[AM05] tetragonal Pd2AgCu5 [I4/mmm], neutral vacancy on the palladium sublattice (VPd), 32-atom host supercell: DOS within ~0.4 eV of EF = 0.327 states/eV per atom